When the (010) surface of CsCl2 in C2/m (4.7 Å film) is calculated with HSE06, the ionisation energy is 6.84 eV.

When the (010) face of NbVO5 in P21/m (film 9.2 angstroms in thickness) is calculated with r2SCAN+D3(BJ), the ionisation energy is 6.84 eV.

We ran PBEsol on the (110) face of Mg2MnGaN4 in Pmn21 (film 8.5 angstroms in thickness) and found that its ionisation energy is 3.43 eV.

When the (11-20) face of Ga3Al2P3Sb2 in R3m (film 4.0 angstroms in thickness) is calculated with LDA, the ionisation energy is 5.57 eV.

We ran HSE06 on the (110) surface of NiBiO4 in I41md (7.1 Å film) and found that its ionisation energy is 7.85 eV.

When the (010) face of Rb2CaSn2Se4 in C2/m (film 4.2 angstroms in thickness) is calculated with r2SCAN, the ionisation energy is 4.72 eV.

We ran LDA on the (010) surface of BaScAuS3 in P21/m (3.9 Å film) and found that its ionisation energy is 5.44 eV.

We ran BLYP on a (11-20) thin film of SrCuAs (~8 Å thick, indexed on the ordered crystal's axes) and found that its ionisation energy is 2.68 eV.

When the (11-20) face of PdNiF6 in R-3 (film 4.9 angstroms in thickness) is calculated with HISS, the ionisation energy is 11.45 eV.

We ran N12-SX on the (001) face of IrPTe in P21/c (film 9.1 angstroms in thickness) and found that its ionisation energy is 4.71 eV.

When the (100) face of K5H3F2 in C2/m (film 11.1 angstroms in thickness) is calculated with PBEsol+D3, the ionisation energy is 2.49 eV.

When the (010) surface of Ta2VO6 in C2/m (7.4 Å film) is calculated with r2SCAN, the ionisation energy is 3.18 eV.

When a (11-20) thin film of BaCdOS (thickness t ≈ 8 Å (ordered-cell indices), Sr substitution at the outermost Ba sites) is calculated with HSE06, the ionisation energy is 5.64 eV.

When a (001) thin film of Sr2NF (thickness ≈ 13 Å) is calculated with HISS+SOC, the ionisation energy is 3.06 eV.

When a freestanding sheet of ordered Zr0.75Ti0.25S2 is calculated with PBEsol, the ionisation energy is 6.21 eV.

We ran rMS-RPBEl on a sheet of SnAs in R3m (2 layers) and found that its ionisation energy is 4.78 eV.

When a sheet of ScOCl is calculated with HISS, the ionisation energy is 9.93 eV.

We ran vdW-DF-C09 on the (001) face of NaBH4 in P42/nmc (film 11.6 angstroms in thickness) and found that its ionisation energy is 6.87 eV.

When the (110) face of NaSrAs in F-43m (film 12.6 angstroms in thickness) is calculated with PBEsol, the ionisation energy is 3.63 eV.

We ran TPSS on the (010) face of ordered CdSe0.5Te0.5 in Pmn21 (film 8.9 angstroms in thickness) and found that its ionisation energy is 5.50 eV.

We ran r2SCAN+D4 on the (110) face of InGaNAs in Pmc21 (film 6.6 angstroms in thickness) and found that its ionisation energy is 5.39 eV.

When the (010) face of Pb3TeO4I2 in Amm2 (film 5.7 angstroms in thickness) is calculated with PBEsol, the ionisation energy is 6.29 eV.

We ran r2SCAN on the (010) surface of Zr2NiS4 in Cm (9.1 Å film) and found that its ionisation energy is 4.79 eV.

When the (100) face of YSc2N3 in Pmmn (film 9.7 angstroms in thickness) is calculated with r2SCAN, the ionisation energy is 3.07 eV.